Calculated properties

ωB97M-V//ωB97X-D3(BJ) predicts that gaseous PtOF (name: fluorooxoplatinum) has a Pt(6s) character of the attached electron's orbital at the anion's equilibrium geometry of 50 %, a Pt(5d) character of the attached electron's orbital at the anion's equilibrium geometry of 37 %, an O(2p) character of the attached electron's orbital at the anion's equilibrium geometry of 10 % and a r.m.s. radius of the attached electron's orbital in the geometry-optimised anion of 1.5 Å.